Relaxed structures from a DFT study of Ti on Al's site in AlAs (F-43m)

They can include metastable forms and reference structures, such as a clean host or a free molecule. Learned potentials proposed many of the starting structures, and made any amorphous part.

A periodic cell (Al127As128Ti, charge +1), relaxed in r2SCAN:
256
Lattice="-11.3575 11.3575 11.3575 11.3575 -11.3575 11.3575 11.3575 11.3575 -11.3575" pbc="T T T"
Al 11.333 8.496 -8.496
Al 8.495 11.333 -8.496
As 7.096 7.097 -7.097
As 12.779 7.096 -7.096
As 9.937 9.937 -7.088
As 7.096 12.78 -7.096
Al 5.675 5.676 -5.676
Al 11.352 5.675 -5.675
Al 8.511 8.511 -5.669
Al 5.675 11.352 -5.675
As 7.097 4.258 -4.258
As 12.777 4.26 -4.26
As 4.258 7.098 -4.258
As 9.937 7.097 -4.256
As 7.097 9.937 -4.256
As 4.259 12.777 -4.26
Al 5.683 2.838 -2.837
Al 11.356 2.84 -2.84
Al 17.026 2.846 -2.846
Al 2.837 5.684 -2.837
Al 8.517 5.677 -2.837
Al 14.194 5.681 -2.84
Al 5.676 8.517 -2.837
Al 11.355 8.517 -2.835
Al 2.839 11.357 -2.84
Al 8.516 11.356 -2.835
Al 5.68 14.194 -2.84
Al 2.846 17.027 -2.846
As 1.428 1.429 -1.428
As 7.102 1.42 -1.42
As 12.775 1.42 -1.42
As 18.445 1.42 -1.42
As 4.261 4.261 -1.422
As 9.938 4.259 -1.419
As 15.613 4.26 -1.42
As 1.42 7.103 -1.42
As 7.097 7.098 -1.42
As 12.776 7.098 -1.419
As 4.259 9.939 -1.419
As 9.937 9.937 -1.418
As 1.42 12.776 -1.42
As 7.098 12.777 -1.419
As 4.26 15.614 -1.42
As 1.42 18.445 -1.42
Ti 0 0 0.001
Al 5.692 0 0
Al 11.357 0 0
Al 17.022 0 0
Al 8.522 2.84 0.002
Al 14.192 2.84 -0.001
Al 2.861 2.862 0.024
Al -0.001 5.693 0
Al 5.681 5.682 0.005
Al 11.357 5.679 0
Al 2.84 8.522 0.002
Al 8.517 8.518 0.001
Al -0.001 11.357 0
Al 5.678 11.357 0
Al 2.84 14.193 -0.001
Al -0.001 17.022 0
As 1.428 -1.429 1.429
As 7.102 -1.42 1.42
As 12.775 -1.42 1.42
As 18.445 -1.42 1.42
As -1.429 1.429 1.429
As 4.269 1.42 1.421
As 9.938 1.42 1.42
As 15.611 1.42 1.42
As 1.42 4.27 1.421
As 7.101 4.26 1.42
As 12.776 4.259 1.42
As -1.421 7.103 1.42
As 4.26 7.101 1.42
As 9.937 7.098 1.419
As 1.42 9.939 1.42
As 7.098 9.938 1.419
As -1.421 12.776 1.42
As 4.259 12.776 1.42
As 1.42 15.612 1.42
As -1.421 18.445 1.42
Al 5.684 -2.838 2.838
Al 11.356 -2.84 2.84
Al 17.026 -2.846 2.846
Al 8.522 0.001 2.841
Al 14.192 -0.001 2.841
Al 5.688 2.846 2.846
Al 11.358 2.84 2.84
Al 17.03 2.838 2.838
Al -2.838 5.684 2.838
Al 2.846 5.688 2.846
Al 8.52 5.681 2.84
Al 14.197 5.677 2.837
Al 0.001 8.522 2.841
Al 5.68 8.521 2.84
Al 11.358 8.517 2.835
Al -2.84 11.357 2.84
Al 2.839 11.358 2.84
Al 8.516 11.359 2.835
Al -0.002 14.193 2.841
Al 5.676 14.198 2.837
Al -2.847 17.027 2.846
Al 2.837 17.031 2.838
Al 2.861 0.024 2.862
Al 0.024 2.862 2.862
As 7.097 -4.258 4.258
As 12.777 -4.26 4.26
As 4.261 -1.423 4.261
As 9.938 -1.42 4.259
As 15.613 -1.42 4.26
As 1.42 1.42 4.27
As 7.101 1.42 4.261
As 12.776 1.42 4.259
As -1.423 4.261 4.261
As 4.26 4.261 4.261
As 9.937 4.26 4.26
As 15.617 4.258 4.258
As -4.259 7.098 4.258
As 1.419 7.101 4.261
As 7.099 7.099 4.26
As 12.777 7.097 4.256
As -1.42 9.939 4.259
As 4.259 9.938 4.26
As 9.937 9.937 4.255
As -4.26 12.777 4.26
As 1.419 12.776 4.259
As 7.097 12.777 4.256
As -1.421 15.614 4.26
As 4.258 15.617 4.258
Al 5.675 -5.676 5.676
Al 11.352 -5.675 5.676
Al 2.837 -2.838 5.684
Al 8.517 -2.837 5.677
Al 14.194 -2.84 5.681
Al -0.001 0 5.693
Al 5.682 0.005 5.682
Al 11.357 0 5.679
Al -2.838 2.838 5.684
Al 2.846 2.846 5.688
Al 8.52 2.84 5.681
Al 14.197 2.837 5.677
Al -5.677 5.676 5.676
Al 0.005 5.682 5.682
Al 5.681 5.681 5.682
Al 11.362 5.675 5.676
Al -2.837 8.517 5.677
Al 2.84 8.521 5.681
Al 8.519 8.52 5.674
Al -5.676 11.352 5.676
Al -0.001 11.358 5.679
Al 5.675 11.363 5.676
Al -2.841 14.194 5.681
Al 2.836 14.198 5.677
As 7.096 -7.097 7.097
As 12.779 -7.096 7.097
As 4.258 -4.258 7.098
As 9.937 -4.256 7.097
As 1.42 -1.42 7.103
As 7.097 -1.42 7.098
As 12.776 -1.419 7.098
As -1.421 1.42 7.103
As 4.26 1.42 7.101
As 9.937 1.419 7.098
As -4.259 4.258 7.098
As 1.419 4.26 7.101
As 7.099 4.26 7.099
As 12.777 4.256 7.097
As -7.097 7.097 7.097
As -1.42 7.098 7.098
As 4.259 7.099 7.099
As 9.934 7.096 7.097
As -4.257 9.937 7.097
As 1.418 9.938 7.098
As 7.096 9.935 7.097
As -7.097 12.78 7.096
As -1.419 12.777 7.098
As 4.256 12.778 7.097
Al 11.333 -8.496 8.496
Al 8.511 -5.669 8.511
Al 5.676 -2.837 8.517
Al 11.356 -2.835 8.517
Al 2.84 0.001 8.522
Al 8.517 0.001 8.518
Al 0.001 2.84 8.522
Al 5.68 2.84 8.521
Al 11.358 2.835 8.517
Al -2.837 5.677 8.517
Al 2.84 5.681 8.521
Al 8.519 5.673 8.52
Al -5.67 8.511 8.511
Al 0 8.518 8.518
Al 5.673 8.52 8.52
Al 11.381 8.496 8.496
Al -8.497 11.334 8.496
Al -2.836 11.356 8.517
Al 2.835 11.359 8.517
Al 8.495 11.382 8.496
As 9.936 -7.088 9.937
As 7.097 -4.256 9.938
As 4.259 -1.42 9.939
As 9.937 -1.418 9.937
As 1.42 1.42 9.939
As 7.098 1.419 9.938
As -1.42 4.259 9.939
As 4.259 4.26 9.938
As 9.937 4.255 9.937
As -4.257 7.097 9.938
As 1.418 7.098 9.938
As 7.096 7.096 9.935
As -7.088 9.937 9.937
As -1.419 9.937 9.937
As 4.254 9.937 9.937
As 9.929 9.929 9.929
Al 8.495 -8.496 11.334
Al -8.497 8.496 11.334
Al 5.675 -5.675 11.352
Al 2.839 -2.84 11.357
Al 8.516 -2.835 11.356
Al -0.001 0 11.358
Al 5.678 0 11.358
Al -2.84 2.84 11.357
Al 2.839 2.84 11.358
Al 8.516 2.835 11.359
Al -5.676 5.675 11.352
Al -0.001 5.679 11.358
Al 5.675 5.675 11.363
Al -2.836 8.517 11.356
Al 2.835 8.517 11.359
Al 8.495 8.496 11.382
As 7.096 -7.096 12.78
As 4.259 -4.26 12.777
As 1.42 -1.42 12.776
As 7.098 -1.419 12.777
As -1.421 1.42 12.776
As 4.259 1.42 12.776
As -4.26 4.26 12.777
As 1.419 4.259 12.776
As 7.097 4.256 12.778
As -7.097 7.096 12.78
As -1.419 7.098 12.777
As 4.256 7.097 12.778
Al 5.68 -2.84 14.194
Al 2.84 -0.001 14.193
Al -0.002 2.84 14.193
Al 5.676 2.837 14.198
Al -2.841 5.681 14.194
Al 2.836 5.677 14.198
As 4.26 -1.42 15.614
As 1.42 1.42 15.612
As -1.421 4.26 15.614
As 4.258 4.258 15.617
Al 2.846 -2.846 17.027
Al -0.001 0 17.022
Al -2.847 2.846 17.027
Al 2.837 2.838 17.031
As 1.42 -1.42 18.445
As -1.421 1.42 18.445

A periodic cell (Al127As128Ti, net moment 1 μB), relaxed in r2SCAN:
256
Lattice="-11.3575 11.3575 11.3575 11.3575 -11.3575 11.3575 11.3575 11.3575 -11.3575" pbc="T T T"
Al 11.358 8.5 -8.493
Al 8.499 11.359 -8.493
As 7.099 7.1 -7.098
As 12.779 7.085 -7.079
As 9.935 9.935 -7.089
As 7.084 12.779 -7.079
Al 5.679 5.679 -5.68
Al 11.355 5.67 -5.667
Al 8.516 8.517 -5.672
Al 5.669 11.356 -5.667
As 7.098 4.26 -4.26
As 12.777 4.253 -4.252
As 4.259 7.099 -4.26
As 9.936 7.096 -4.254
As 7.096 9.937 -4.254
As 4.253 12.778 -4.252
Al 11.356 2.835 -2.836
Al 17.037 2.838 -2.839
Al 8.517 5.677 -2.837
Al 14.197 5.677 -2.837
Al 5.676 8.517 -2.837
Al 11.357 8.517 -2.837
Al 2.835 11.357 -2.836
Al 8.516 11.357 -2.837
Al 5.676 14.198 -2.837
Al 2.838 17.038 -2.839
As 7.096 1.419 -1.42
As 12.778 1.417 -1.418
As 18.458 1.418 -1.42
As 4.261 4.261 -1.422
As 9.936 4.257 -1.418
As 15.617 4.257 -1.419
As 1.418 7.096 -1.42
As 7.097 7.098 -1.418
As 12.777 7.097 -1.418
As 4.256 9.937 -1.418
As 9.937 9.938 -1.418
As 1.417 12.779 -1.418
As 7.097 12.778 -1.418
As 4.257 15.618 -1.419
As 1.418 18.459 -1.42
Ti -0.001 0 0
Al 5.676 0 0
Al 11.357 0 0
Al 17.037 0 0
Al 2.841 2.842 -0.003
Al 8.516 2.838 0
Al 14.198 2.838 0
Al -0.001 5.677 0
Al 5.679 5.679 0
Al 11.357 5.677 0
Al 2.837 8.517 0
Al 8.517 8.518 0
Al -0.001 11.358 0
Al 5.676 11.358 0
Al 2.837 14.199 0
Al -0.001 17.038 0
As 7.096 -1.419 1.421
As 12.778 -1.417 1.419
As 18.458 -1.418 1.42
As 4.256 1.418 1.42
As 9.936 1.417 1.419
As 15.618 1.419 1.421
As 1.418 4.256 1.42
As 7.096 4.257 1.419
As 12.777 4.257 1.419
As -1.42 7.096 1.421
As 4.257 7.097 1.419
As 9.937 7.097 1.419
As 1.417 9.936 1.419
As 7.096 9.937 1.419
As -1.418 12.779 1.419
As 4.256 12.778 1.419
As 1.418 15.619 1.421
As -1.419 18.459 1.42
As 1.444 -1.444 1.474
As -1.445 1.444 1.474
Al 5.679 -2.838 2.843
Al 11.356 -2.835 2.836
Al 17.037 -2.839 2.839
Al 8.516 0 2.84
Al 14.198 0 2.84
Al 5.676 2.839 2.839
Al 11.358 2.835 2.836
Al 17.035 2.838 2.843
Al -2.839 5.679 2.843
Al 2.838 5.677 2.839
Al 8.517 5.677 2.837
Al 14.197 5.677 2.837
Al -0.001 8.517 2.84
Al 5.676 8.517 2.837
Al 11.357 8.517 2.837
Al -2.836 11.357 2.836
Al 2.835 11.358 2.836
Al 8.516 11.358 2.837
Al -0.001 14.198 2.84
Al 5.676 14.198 2.837
Al -2.839 17.038 2.839
Al 2.838 17.036 2.843
Al 2.857 -0.001 2.865
Al -0.002 2.857 2.864
As 7.098 -4.259 4.26
As 12.778 -4.253 4.253
As 4.272 -1.422 4.279
As 9.937 -1.419 4.259
As 15.617 -1.42 4.26
As 1.422 1.422 4.268
As 7.097 1.42 4.26
As 12.777 1.419 4.259
As -1.422 4.273 4.279
As 4.257 4.258 4.26
As 9.936 4.253 4.252
As 15.615 4.259 4.26
As -4.26 7.099 4.26
As 1.419 7.098 4.26
As 7.095 7.096 4.255
As 12.778 7.096 4.254
As -1.42 9.937 4.259
As 4.252 9.937 4.252
As 9.937 9.937 4.255
As -4.254 12.778 4.252
As 1.419 12.778 4.259
As 7.096 12.778 4.254
As -1.42 15.618 4.26
As 4.259 15.616 4.26
Al 5.679 -5.679 5.68
Al 2.841 -2.841 5.687
Al 8.518 -2.839 5.68
Al 14.196 -2.839 5.678
Al -0.001 0 5.684
Al 5.687 0.002 5.69
Al 11.357 0 5.679
Al -2.842 2.841 5.687
Al 2.84 2.841 5.685
Al 8.518 2.839 5.678
Al 14.196 2.839 5.68
Al -5.68 5.679 5.68
Al 0.001 5.687 5.69
Al 5.677 5.678 5.678
Al 11.359 5.67 5.667
Al -2.84 8.519 5.68
Al 2.838 8.518 5.678
Al 8.516 8.516 5.671
Al -0.001 11.358 5.679
Al 5.669 11.359 5.667
Al -2.84 14.197 5.678
Al 2.839 14.197 5.68
As 7.099 -7.1 7.098
As 4.261 -4.261 7.103
As 9.937 -4.26 7.098
As 1.419 -1.42 7.102
As 7.104 -1.421 7.105
As 12.776 -1.42 7.098
As -1.421 1.42 7.102
As 4.261 1.421 7.103
As 9.938 1.42 7.098
As -4.262 4.261 7.103
As 1.42 4.261 7.103
As 7.097 4.259 7.098
As 12.777 4.26 7.098
As -7.1 7.1 7.098
As -1.421 7.104 7.105
As 4.258 7.098 7.098
As 9.935 7.085 7.079
As -4.261 9.938 7.098
As 1.42 9.938 7.098
As 7.084 9.936 7.079
As -1.421 12.777 7.098
As 4.259 12.777 7.098
Al 8.518 -5.681 8.519
Al 14.195 -5.678 8.515
Al 5.68 -2.84 8.521
Al 11.357 -2.841 8.517
Al 2.84 0 8.521
Al 8.522 0.001 8.522
Al 0 2.84 8.521
Al 5.68 2.84 8.521
Al 11.357 2.841 8.517
Al -2.841 5.681 8.521
Al 2.84 5.68 8.521
Al 8.519 5.678 8.515
Al -5.681 8.519 8.519
Al 0 8.522 8.522
Al 5.678 8.519 8.515
Al 11.356 8.5 8.493
Al -2.841 11.358 8.517
Al 2.84 11.357 8.517
Al 8.499 11.357 8.493
Al -5.679 14.196 8.515
As 9.939 -7.102 9.938
As 7.1 -4.261 9.939
As 4.26 -1.42 9.939
As 9.939 -1.421 9.939
As 1.419 1.42 9.939
As 7.1 1.42 9.939
As -1.421 4.26 9.939
As 4.259 4.259 9.939
As 9.938 4.261 9.937
As -4.261 7.1 9.939
As 1.42 7.101 9.939
As 7.095 7.096 9.935
As -7.102 9.939 9.938
As -1.422 9.94 9.939
As 4.26 9.939 9.937
As 9.912 9.913 9.883
Al 8.515 -8.516 11.361
Al 5.678 -5.678 11.357
Al 2.839 -2.84 11.358
Al 8.519 -2.841 11.358
Al -0.001 0 11.358
Al 5.68 0 11.358
Al -2.84 2.84 11.358
Al 2.839 2.84 11.358
Al 8.519 2.841 11.357
Al -5.679 5.678 11.357
Al -0.001 5.681 11.358
Al 5.678 5.678 11.358
Al -8.516 8.516 11.361
Al -2.841 8.52 11.358
Al 2.84 8.52 11.358
Al 8.515 8.516 11.354
As 7.096 -7.096 12.78
As 4.259 -4.26 12.776
As 1.419 -1.42 12.776
As 7.1 -1.421 12.776
As -1.421 1.42 12.776
As 4.26 1.42 12.776
As -4.26 4.26 12.776
As 1.419 4.26 12.776
As 7.1 4.261 12.777
As -7.097 7.096 12.78
As -1.421 7.101 12.776
As 4.26 7.1 12.777
Al 5.68 -2.84 14.195
Al 2.84 0 14.195
Al -0.001 2.84 14.195
Al 5.68 2.84 14.194
Al -2.841 5.681 14.195
Al 2.84 5.681 14.194
As 4.261 -1.421 15.612
As 1.419 1.42 15.613
As -1.421 4.261 15.612
As 4.261 4.261 15.612
Al 2.84 -2.841 17.03
Al -0.001 0 17.032
Al 5.687 -0.002 17.025
Al -2.842 2.841 17.03
Al 2.84 2.841 17.029
Al -0.002 5.687 17.025
As 1.422 -1.422 18.447
As -1.423 1.422 18.447
As 4.272 1.422 18.437
As 1.421 4.273 18.437
Al 2.857 0.001 19.851
Al 0 2.857 19.851
As 1.444 1.444 21.241

A periodic cell (Al127As128Ti, charge -1, net moment 2 μB), relaxed in r2SCAN:
256
Lattice="-11.3575 11.3575 11.3575 11.3575 -11.3575 11.3575 11.3575 11.3575 -11.3575" pbc="T T T"
Al 11.382 8.508 -8.508
Al 8.508 11.383 -8.508
As 7.101 7.101 -7.101
As 12.779 7.077 -7.076
As 9.938 9.938 -7.106
As 7.076 12.78 -7.076
Al 5.682 5.683 -5.682
Al 11.359 5.668 -5.667
Al 8.524 8.525 -5.686
Al 5.667 11.36 -5.667
As 7.102 4.262 -4.262
As 4.262 7.103 -4.262
As 9.937 7.099 -4.26
As 7.098 9.938 -4.26
As 12.777 4.25 -4.25
As 4.249 12.778 -4.25
Al 5.679 2.844 -2.843
Al 11.357 2.834 -2.833
Al 17.043 2.833 -2.832
Al 2.843 5.68 -2.843
Al 8.52 5.682 -2.84
Al 14.198 5.676 -2.837
Al 5.681 8.52 -2.84
Al 11.358 8.519 -2.843
Al 2.833 11.358 -2.834
Al 8.518 11.359 -2.843
Al 5.675 14.198 -2.837
Al 2.832 17.044 -2.832
As 1.471 1.472 -1.472
As 7.094 1.42 -1.419
As 12.779 1.417 -1.417
As 18.463 1.419 -1.419
As 4.28 4.281 -1.422
As 9.936 4.258 -1.418
As 15.617 4.259 -1.419
As 1.419 7.094 -1.419
As 7.107 7.108 -1.42
As 12.776 7.099 -1.42
As 4.258 9.937 -1.419
As 9.94 9.941 -1.422
As 1.416 12.78 -1.417
As 7.098 12.776 -1.42
As 4.258 15.618 -1.419
As 1.419 18.464 -1.419
Ti -0.001 0 0
Al 5.666 0 0
Al 11.357 0 0
Al 17.048 0 0
Al 2.849 2.849 -0.025
Al 8.513 2.839 -0.001
Al 14.2 2.839 0.002
Al -0.001 5.667 0
Al 5.689 5.69 -0.002
Al 11.357 5.679 0
Al 2.838 8.514 -0.001
Al 8.523 8.524 0
Al -0.001 11.358 0
Al 5.678 11.358 0
Al 2.838 14.201 0.002
Al -0.001 17.048 0
As 7.094 -1.42 1.42
As 12.779 -1.417 1.417
As 18.463 -1.419 1.42
As 4.25 1.419 1.42
As 9.935 1.417 1.417
As 15.62 1.42 1.42
As 1.419 4.251 1.42
As 7.097 4.259 1.42
As 12.777 4.259 1.419
As -1.42 7.094 1.42
As 4.258 7.097 1.42
As 9.938 7.099 1.421
As 1.416 9.935 1.417
As 7.098 9.939 1.421
As -1.418 12.78 1.417
As 4.258 12.778 1.419
As 1.419 15.621 1.42
As -1.42 18.464 1.42
As 1.471 -1.472 1.472
As -1.473 1.472 1.472
Al 5.679 -2.844 2.844
Al 11.357 -2.834 2.834
Al 17.043 -2.833 2.833
Al 2.849 -0.025 2.85
Al 8.513 -0.001 2.839
Al 14.2 0.002 2.839
Al -0.026 2.849 2.85
Al 5.671 2.833 2.833
Al 11.357 2.834 2.834
Al 17.035 2.844 2.844
Al -2.844 5.68 2.844
Al 2.832 5.671 2.833
Al 8.516 5.676 2.837
Al 14.194 5.682 2.841
Al -0.002 8.514 2.839
Al 5.675 8.517 2.837
Al 11.355 8.519 2.844
Al -2.835 11.358 2.834
Al 2.833 11.358 2.834
Al 8.518 11.356 2.844
Al 0.001 14.201 2.839
Al 5.681 14.195 2.841
Al -2.833 17.044 2.833
Al 2.843 17.035 2.844
As 7.102 -4.262 4.263
As 12.777 -4.25 4.25
As 4.28 -1.422 4.281
As 9.936 -1.419 4.259
As 15.617 -1.42 4.259
As 1.419 1.419 4.251
As 7.097 1.42 4.259
As 12.777 1.419 4.259
As 9.937 4.25 4.25
As -1.423 4.281 4.281
As 4.256 4.256 4.257
As 15.612 4.262 4.263
As -4.263 7.103 4.263
As 1.419 7.097 4.259
As 7.095 7.095 4.255
As 12.776 7.099 4.261
As -1.42 9.937 4.259
As 4.249 9.937 4.25
As 9.937 9.938 4.264
As -4.251 12.778 4.25
As 1.418 12.778 4.259
As 7.098 12.777 4.261
As -1.42 15.618 4.259
As 4.262 15.612 4.263
Al 5.682 -5.683 5.683
Al 11.359 -5.668 5.668
Al 2.843 -2.844 5.68
Al 8.52 -2.841 5.682
Al 14.198 -2.837 5.676
Al -0.001 0 5.667
Al 5.689 -0.002 5.69
Al 11.357 0 5.679
Al -2.844 2.844 5.68
Al 2.832 2.833 5.672
Al 8.516 2.837 5.676
Al 14.194 2.841 5.682
Al -5.684 5.683 5.683
Al -0.003 5.69 5.69
Al 5.674 5.675 5.675
Al 11.355 5.668 5.668
Al -2.842 8.52 5.682
Al 2.836 8.517 5.676
Al 8.513 8.514 5.678
Al -5.668 11.36 5.668
Al -0.001 11.358 5.679
Al 5.667 11.355 5.668
Al -2.838 14.198 5.676
Al 2.84 14.195 5.682
As 7.101 -7.101 7.102
As 12.779 -7.077 7.077
As 4.262 -4.262 7.103
As 9.937 -4.26 7.099
As 1.419 -1.42 7.095
As 7.107 -1.42 7.108
As 12.776 -1.421 7.099
As -1.42 1.42 7.095
As 4.258 1.42 7.098
As 9.938 1.421 7.099
As -4.263 4.262 7.103
As 1.419 4.259 7.098
As 7.095 4.255 7.096
As 12.776 4.26 7.099
As -7.102 7.101 7.102
As -1.421 7.108 7.108
As 4.254 7.095 7.096
As 9.935 7.077 7.077
As -4.261 9.938 7.099
As 1.42 9.939 7.099
As 7.076 9.935 7.077
As -7.077 12.78 7.077
As -1.421 12.776 7.099
As 4.26 12.777 7.099
Al 11.382 -8.508 8.509
Al 8.524 -5.686 8.525
Al 5.681 -2.841 8.521
Al 11.358 -2.844 8.519
Al 2.838 -0.001 8.514
Al 8.523 0 8.524
Al -0.002 2.839 8.514
Al 5.675 2.837 8.517
Al 11.355 2.844 8.519
Al -2.842 5.682 8.521
Al 2.836 5.676 8.517
Al 8.513 5.678 8.514
Al -5.687 8.525 8.525
Al -0.001 8.524 8.524
Al 5.677 8.514 8.514
Al 11.331 8.508 8.509
Al 8.508 11.332 8.509
Al -8.509 11.383 8.509
Al -2.844 11.359 8.519
Al 2.843 11.356 8.519
As 9.938 -7.106 9.939
As 7.098 -4.26 9.938
As 4.258 -1.419 9.937
As 9.94 -1.422 9.941
As 1.416 1.417 9.936
As 7.098 1.421 9.939
As 4.249 4.25 9.938
As -1.42 4.258 9.937
As 9.937 4.263 9.938
As -4.261 7.099 9.938
As 1.42 7.099 9.939
As 7.076 7.077 9.936
As -7.107 9.938 9.939
As -1.423 9.941 9.941
As 4.263 9.938 9.938
As 9.885 9.885 9.886
Al 8.508 8.508 11.332
Al 8.508 -8.508 11.383
Al 5.667 -5.668 11.36
Al 2.833 -2.834 11.358
Al 8.518 -2.844 11.359
Al -0.001 0 11.358
Al 5.678 0 11.358
Al -2.835 2.834 11.358
Al 2.833 2.834 11.358
Al 8.518 2.844 11.356
Al -5.668 5.668 11.36
Al -0.001 5.679 11.358
Al 5.667 5.668 11.356
Al -8.509 8.508 11.383
Al -2.844 8.519 11.359
Al 2.843 8.519 11.356
As 7.076 -7.077 12.78
As 4.249 -4.25 12.778
As 1.416 -1.417 12.78
As 7.098 -1.42 12.777
As -1.418 1.417 12.78
As 4.258 1.419 12.778
As -4.251 4.25 12.778
As 1.418 4.259 12.778
As 7.098 4.26 12.778
As -7.077 7.077 12.78
As -1.421 7.099 12.777
As 4.26 7.099 12.778
Al 5.675 -2.837 14.199
Al 2.838 0.002 14.201
Al 0.001 2.839 14.201
Al 5.681 2.841 14.195
Al -2.838 5.676 14.199
Al 2.84 5.682 14.195
As 4.258 -1.42 15.618
As 1.419 1.42 15.621
As -1.42 4.259 15.618
As 4.262 4.262 15.613
Al 2.832 -2.833 17.044
Al -0.001 0 17.049
Al -2.833 2.833 17.044
Al 2.843 2.844 17.036
As 1.419 -1.419 18.464
As -1.42 1.419 18.464
